Calculated properties

aqueous [TiCl(OH)4(H2O)]⁻, octahedral, singlet
functional: B3LYP-D4/C-PCM with 12 explicit outer waters
mean bond length from Ti to Cl: 2.820 Å
mean bond length from Ti to hydroxide: 1.864 Å
mean bond length from Ti to water: 2.505 Å
number of hydrogen bonds donated to the outer waters: 4
number of hydrogen bonds accepted from the outer waters: 8

PtSi (Pnma), (101) surface, outer planes as cut: Si/Pt2/Pt/Pt at depths of 0.0/0.2/1.7/1.8 Å, axes: 5.7 × 3.6 × 6.0 Å
functional: rev-vdW-DF2
remark: not checked against measurements
work function: 4.98 eV
measured: PtSi (Pnma): work function = 4.97 eV

the gas-phase dissociative ionization e⁻ + SiMe(OMe) → SiMe + OCH3⁺ (rearranged) + 2 e⁻
functional: PBE0-D3(BJ)//ωB97X-D3(BJ)
remark: not checked against measurements
thermochemical threshold energy at 0 K: 11.84 eV

CH3NC(CH3)NCH2* dissociation to CH3NC(CH3)NCH* + H* on the RhAl(110) surface exposing both Al and Rh
functional: optB88-vdW//rev-vdW-DF2
remark: not checked against measurements
reaction energy (each species adsorbed separately): 0.23 eV

gaseous V(NMe2)2, name: bis(dimethylamido)vanadium
functional: ωB97M-V//ωB97X-D3(BJ)
V 3d share of the orbital emptied by vertical ionization: 64 %
V 4s share of the orbital emptied by vertical ionization: 30 %
root-mean-square radius of the orbital emptied by vertical ionization: 1.4 Å

the gas-phase ion-pair formation e⁻ + Ca(O2CH)2 → Ca(O2CH)⁺ + O2CH⁻ + e⁻
functional: r2SCAN-D4//ωB97X-D3(BJ)
remark: not checked against measurements
thermochemical threshold energy at 0 K: 7.70 eV

isolated In⁰–Ir⁰ atom pair, lowest electronic state found, classical scattering by the repulsive part of the potential, by centre-of-mass energy
functional: scalar-relativistic PBE0
remark: not checked against measurements
momentum-transfer cross section (at 100 eV): 5.53 Å²
momentum-transfer cross section (at 300 eV): 3.64 Å²
momentum-transfer cross section (at 1000 eV): 2.10 Å²
momentum-transfer cross section (at 3000 eV): 1.19 Å²

Ag single atom on freestanding 1H-MoS2 (monolayer) with a 21.8° tilt grain boundary of 5-7 dislocation cores and S-S bonds, where it lands, in a periodic sheet of 120 atoms
functional: r2SCAN+rVV10
remark: the cell has a second, opposite boundary; the spin state depends on the k-mesh
highest filled level relative to the vacuum (on the atom's side): -5.25 eV
lowest empty level relative to the vacuum (on the atom's side): -5.19 eV

clean (110)-oriented RuAl surface, surface Ru atom (bonded to H, 6 Al and 4 Ru; level with the adsorbate-free surface's top heavy atom) beside reacted SiH2I2 (split into SiH (on Ru), H (on Ru), I (on Ru) and I (on Al and Ru)), coverage 1.00 per nm²
functional: RPBE ΔSCF on r2SCAN+rVV10 geometries
remark: its lab check passed, but had no case like this; its calibration, in a metal, may not carry over; other products may be lower
core-level Ru 3d5/2 binding energy (from the Fermi level, calibrated to one measured line): 278.62 eV

gas-phase reaction VEt4 + H2O → VEt3(OH) + C2H6
functional: transition-state theory on PBE0-D3(BJ)
remark: not checked against measurements; the barrier from the reactants' complex may be much higher
log10 of the rate per molecule in s⁻¹ under 100 Pa of the co-reactant (200 °C): -1.8
log10 of the rate per molecule in s⁻¹ under 100 Pa of the co-reactant (300 °C): -1.1
log10 of the rate per molecule in s⁻¹ under 100 Pa of the co-reactant (400 °C): -0.6

BHI2 adsorbate on Cu(111)
functional: rev-vdW-DF2
remark: this method missed its lab check on binding energies; some starts fell apart, so it may be short-lived
harmonic free energy of adsorption at 10 Pa (200 °C): 0.62 eV
harmonic free energy of adsorption at 10 Pa (300 °C): 0.87 eV
harmonic free energy of adsorption at 10 Pa (400 °C): 1.11 eV

a free-standing (111) film of 5 cation layers cut from polar orthorhombic (Pca21) HfO2, polar axis c, with 1 × (O²⁻ added on the positive face and O²⁻ taken off on the negative face) per 45 Å² cell
functional: r2SCAN+rVV10
remark: not checked against measurements
energy of the crystal that it was cut from relative to the bulk monoclinic (P21/c) phase: 44.8 meV per cation
vacuum level at the polarization's positive face minus that at its negative face: 0.85 eV
change in ionisation energy from the bare film (from the bulk band edge, mean of both faces): -0.97 eV

gas-phase ion-pair formation e⁻ + Hf(NMe2)3 → Hf(NMe2)2⁺ + NMe2⁻ + e⁻
functional: ωB97M-V//ωB97X-D3(BJ)
remark: not checked against measurements
thermochemical threshold energy at 0 K: 9.04 eV

gas-phase oxidative addition Rh(acac)(cod) + HCl → RhH(acac)(cod)Cl, acac: acetylacetonate, cod: 1,5-cyclooctadiene
functional: ωB97M-V//ωB97X-D3(BJ)
remark: this method missed its lab check on activation energies
activation enthalpy at 298 K (from separated reactants, singlet path): 58.5 kJ/mol

1 ML H(fcc)/Ru(0001), C atom (in C9H24NO3Si, which has no bond to the surface; bonded to 2 H, O and C; 3.9 Å above the adsorbate-free surface's top heavy atom) of reacted (3-aminopropyl)triethoxysilane (turned into C9H24NO3Si (with H from the slab, with no bond to the surface)), coverage 0.63 per nm²
functional: r2SCAN on r2SCAN+rVV10 geometries
remark: other products may be lower
Bader charge of C (ground state): 0.48 e

bare rutile SnO2(110), etch step CH3Cl(g) → CH3 (on 1 O) + Cl (on 1 Sn) (CH3Cl breaking its C-Cl bond), 1.29 nm² cell
functional: HSE06-D3(BJ)//r2SCAN+rVV10
remark: not checked against measurements; sensitive to the slab's thickness
adsorption energy before reaction (negative if bound): -0.98 eV
reaction energy (from the separated reactants to the product): -2.23 eV